formula; case; method; remark; mean internuclear distance r of the bonds taking part in the stretch [Å]
α-cristobalite SiO2(101) with 4.9 single silanols per nm²; "band of the antisymmetric C-H stretch of CH3 bonded to N (the 2nd highest in wavenumber of 3 such; 4 modes per cell) at the reacting site after the step O-H* + Hf(NEtMe)4 → O-Hf(NEtMe)3* + HNEtMe, 1.6 nm² cell"; rev-vdW-DF2; the product may have lower forms; 1.106